Computed values

Compound  System  Theory  Remark  Result
the aqueous reaction HOCl + H16OSi10 (SMILES O[Si]12[SiH2][SiH]3[SiH2][SiH]([SiH2][SiH]([SiH2]3)[SiH2]1)[SiH2]2) → HCl + H16O2Si10 (SMILES O[Si]12O[SiH2][SiH]3[SiH2][SiH]([SiH2][SiH]([SiH2]3)[SiH2]1)[SiH2]2)  undissociated molecules at 1 mol/L in pure water, no explicit solvent  LC-ωPBE-D3(BJ)/SMD//B3LYP-D4  checked against only a few measurements  reaction Gibbs energy ΔrG at 25 °C -407.3 kJ/mol
gaseous MnMe(CO)2  name: dicarbonyl(methyl)manganese  binary-encounter-Bethe (BEB) theory on G0W0 levels//ωB97X-D3(BJ)  not checked against measurements  k_ion (Maxwellian electrons, kBT = 2 eV) 7.2e-16 m³/s; k_ion (Maxwellian electrons, kBT = 3 eV) 4e-15 m³/s; k_ion (Maxwellian electrons, kBT = 5 eV) 2e-14 m³/s; k_ion (Maxwellian electrons, kBT = 10 eV) 9.5e-14 m³/s
H_i near the HfO₂/SiO₂/Si₀.₇₅Ge₀.₂₅(001) interface (Si₀.₇₅Ge₀.₂₅ strained to Si)  0.0 Å into the Si0.75Ge0.25 from interface 1, the upper (001) face of Si0.75Ge0.25 against SiO2, bonded to 1 Ge + 1 Si at charge +1, bonded to 1 Si at charge -1  HSE06  one site in one model; shallow levels aren't counted  equilibrium trap charge state with the Fermi level at Ev of Si₀.₇₅Ge₀.₂₅ 1 e; most stable defect charge when the Fermi energy is at the bottom of the Si₀.₇₅Ge₀.₂₅ conduction band -1 e
bulk SiGe (F-43m) in which 3.12% of the silicon sites are occupied by magnesium (impurity density 7.3×10²⁰ cm⁻³)  chemically ordered alloy, periodic neutral impurities, r2SCAN lattice of the undoped host, spin-orbit coupling neglected  r2SCAN  not checked against measurements  EV(doped) − EV(undoped) with the host cores aligned 0.274 eV; spectral weight retained by the valence band edge 75 %; fraction of the valence band edge state on magnesium 2.1 %; valence band edge spin splitting (minority minus majority) 0.015 eV; ΔE_CBM (doped minus undoped, host cores aligned) 0.072 eV; unfolded spectral weight of the conduction band minimum 97 %